Computed values

compound  symmetry  case  theory  dilatation ΔV/V [%]
trigonal SrBiSbO6  P312, trigonal  at 20 GPa  PBEsol  -16.00
TiGeSi2O8  P3m1  at 10 GPa  r2SCAN  -6.725
rhombohedral Co3NiSi4 (cobalt nickel silicide)  R3, rhombohedral  at 6 GPa  PBEsol  -2.397
hexagonal Cu2PBr  P-6m2, hexagonal  at 6 GPa  PBE+D3(BJ)  -9.898